DFT results

compound; space group; system; theory; remark; result
Nb4AsP3; C2; (001) plane strained biaxially by -2%; DFT (LDA); -; "unit-cell parameter a 4.623 angstrom; unit-cell edge length b 11.09 angstrom; lattice constant c 4.758 angstrom; calculated density 7.347 g/cm^3; avg. NN distance r_NN 2.472 angstrom; minimum first-shell distance around Nb 2.460 angstrom"
Pb3HfTi2S9; Cmmm; -; PET-MAD-S 1.6 (machine-learned potential); -; enthalpy of formation -1.08 eV/atom
WMoO6; Pmma; -; DFT-PBE; doubtful: the gap is so narrow that the bands may be inverted; hole effective mass (harmonic mean over directions) 1.679 mₑ
hexagonal-diamond Ge; -; -; DFT (r2SCAN); -; min. optical phonon freq. at Γ (imag. as negative) 56.29 cm^-1